Computed values

Ru [Fm-3m], Hf on Ru's site at the coherent twin boundary on (111)
functional: DFT (r2SCAN)
remark: this method missed its lab check
Δγ per 1% of sites (dilute random solution estimate): -1.0 mJ/m²